First-principles data

PBEsol ΔSCF on r²SCAN+rVV10 geometries run on clean monoclinic HfO₂(-111) surface, surface Hf atom (bonded to 6 O, and to O of the adsorbate; 1.3 Å below the adsorbate-free surface's top heavy atom; one of 2 alike) beside intact adsorbed acetic acid, areal coverage of 0.76 per square nanometer (remark: its lab check passed, but had no case like this; at best metastable, as a reacted form is lower; less sure for a transition metal in a compound) finished: ΔBE(Hf 4f7/2) vs. the substrate peak = 0.03 eV